Calculated properties

[r2SCAN] MgZnO2 in Pmc21: E_form = -2.25 eV atom⁻¹
[r²SCAN+D4] MgSO4 in F-43m (remark: doubtful: it includes the strain energy of another functional's geometry): E_form = -2.14 eV atom⁻¹ [observed: MgSO4 (orthorhombic): formation enthalpy -2.2195 eV/atom (298 K)]
[LAK] tetragonal Sr4IrAu in P4/mmm (remark: doubtful: it includes the strain energy of another functional's geometry): E_form = -0.44 eV atom⁻¹
[PBEsol] ZnHg4Se5 in I-4: E_form = -0.30 eV atom⁻¹
[LDA] hexagonal CsRbLa2O4 in P-6m2 (remark: doubtful: it includes the strain energy of another functional's geometry): E_form = -2.79 eV atom⁻¹
[AM05] NaLi3HfS4 in P-43m: E_form = -1.29 eV atom⁻¹
[r2SCAN] Ti2NbAlC2 in P63mc: E_form = -0.87 eV atom⁻¹
[HSE06] tetragonal RuPt2AgAl2 in P-4m2: E_form = -0.21 eV atom⁻¹
[HSE06] tetragonal CsKAl2Pb2 in P4mm: E_form = -0.11 eV atom⁻¹
[SevenNet-l3i5 (machine-learned potential)] tetragonal V2SiSb3 in P-4m2: E_form = -0.02 eV atom⁻¹
[PBEsol] orthorhombic ZnNi2V2O8 in Cmce: E_form = -1.74 eV atom⁻¹
[MACE-MPA-0 (machine-learned potential)] trigonal HfPd2O6 in P-31m: E_form = -1.47 eV atom⁻¹
[r2SCAN] trigonal InGa5N6 in P3m1: E_form = -0.51 eV atom⁻¹
[HSE06] triclinic Ge3Se4O2 in P1: E_form = -0.62 eV atom⁻¹
[MACE-MPA-0 (machine-learned potential)] tetragonal La2Mn4AlGa3C2 in I4mm: E_form = -0.38 eV atom⁻¹
[SCAN+rVV10] tetragonal Li2BaTe2 in I4/mmm: E_form = -1.48 eV atom⁻¹
[r2SCAN] tetragonal GeSi9 in I-4: E_form = 0.00 eV atom⁻¹
[r2SCAN] orthorhombic W3Pt6Co2Cu in Cmmm: E_form = -0.21 eV atom⁻¹
[GAM] NaLuP2O6 in R3 (remark: doubtful: it includes the strain energy of another functional's geometry): E_form = -2.08 eV atom⁻¹
[PET-MAD-S 1.6 (machine-learned potential)] tetragonal TaTiZnGa in I-4m2: E_form = -0.30 eV atom⁻¹
[SevenNet-0 (machine-learned potential)] cubic NiIr7 in Fm-3m: E_form = 0.04 eV atom⁻¹
[MS2] WMoRuPt in Pmmm (remark: doubtful: it includes the strain energy of another functional's geometry): E_form = -0.21 eV atom⁻¹
[SCAN] PdSnSb in F-43m: E_form = -0.32 eV atom⁻¹
[rSCAN] wurtzite BeTe in P63mc: E_form = -0.48 eV atom⁻¹